Simulation summary

We ran r2SCAN+rVV10 on the tetragonal (P42/nmc) phase of Hf0.5Zr0.5O2 doped with Sr on 6.25% of cation sites, with 3.12% of the O sites vacant for charge compensation (epitaxially strained to the (001) plane of the polar phase at 0% biaxial strain, in its own lowest-energy orientation, single Hf15Zr15Sr2O62 SQS) (remark: this method missed its lab check; the tetragonal cell is distorted, and is tetragonal only on average) and found that its mean static dielectric constant at fixed strain is 30.5, its clamped out-of-plane static dielectric constant with the c axis lying in the film plane is 35.1, its lowest principal low-frequency permittivity at constant strain, electronic plus ionic is 25.1, its median principal value of the static relative permittivity tensor, constant strain is 28.9 and its largest principal static dielectric constant at fixed strain is 37.4.
We ran r2SCAN with spin–orbit coupling + Boltzmann transport with a constant relaxation time on YRh3C in Pm-3m, cubic (DFT-r2SCAN optimised crystal structure) (remark: the same calculation in r2SCAN missed its lab check on Hall coefficients for a constant mean free path; the mean Hall coefficient's sign depends on the scattering that is assumed) and found that its ordinary Hall coefficient R_0 in the weak-field limit at 295 K (negative for electron-like carriers) is 43.3 ×10⁻¹⁰ m³/C.
When rutile-type TiO2 with 1 substitutional Sr on the Ti sublattice and 2 interstitial H per 16-formula-unit cell (lowest-energy configuration found, relaxed to zero stress, space group P1, parent rutile axes with a ≤ b) is calculated with DFT-PBEsol (remark: not checked against measurements; the rutile cell can't hold a distortion that may lower it), the a is 4.586 Å, the unit cell parameter b is 4.722 Å, the c is 3.002 Å, the cell volume per formula unit is 32.48 Å³ and the largest absolute difference between a cell angle and 90° is 1.9 deg.
We ran ωB97M-V without VV10//ωB97X-D3(BJ) on gaseous Rh(EtCp) (name: (ethylcyclopentadienyl)rhodium) (remark: not checked against measurements) and found that its orientationally averaged static electronic polarizability is 16.5 Å³.
When the reaction HfCl4 → HfCl3* + Cl* at a full inhibitor layer of trimethylamine (bound by NMe3 → C3H8N* + ½ H2; 3.2 per nm²), less one molecule per cell, on clean (0001) surface of ruthenium (1.57 nm² supercell, gas pressure 10 Pa) is calculated with transition-state theory on r2SCAN+rVV10 (remark: not checked against measurements; with estimated vibrations), the Arrhenius activation energy E_a with the adsorbed state as initial state, T = 250 °C is 0.42 eV, the log10 of the frequency factor for reaction of the adsorbed molecule in s⁻¹ at 250 °C is 13.1, the log10 of the first-order rate constant for reaction of the adsorbed species, in s⁻¹, at 250 °C is 9.1, the log10(k_rev/s⁻¹) at 250 °C is 10.1 and the log10 of the forward rate per site in s⁻¹ at 250 °C, ignoring the reverse reaction is 4.1.
We ran ωB97M-V//ωB97X-D3(BJ) on gas-phase ligand exchange between Ga(C2H5)3 and Si2H6 to form GaH(C2H5)2 and CH3CH2SiH2SiH3 and found that its Eckart κ(T) for the highest transition state at T = 100 °C is 1.1, its Eckart κ(T) for the highest transition state at T = 200 °C is 1, its Eckart κ(T) for the highest transition state at T = 300 °C is 1 and its Eckart κ(T) for the highest transition state at T = 400 °C is 1.
We ran ωB97X-D3(BJ) on gaseous PH2(NHtBu)⁺ (doublet, cation of: (tert-butylamino)phosphine) and found that its distance from central P to ligand H is 1.409 Å, its P–N distance is 1.644 Å, its H–P–H valence angle is 106 deg, its smallest ∠(H–P–N) is 103 deg and its largest H–P–N bond angle is 106 deg.
When In on the Zr site in tetragonal zirconia is calculated with DFT-r2SCAN (remark: this charge state isn't settled), the d_NN(In–O) at q = +1 is 2.10 Å and the off-center distance of the In dopant, charge state +1 is 0.05 Å.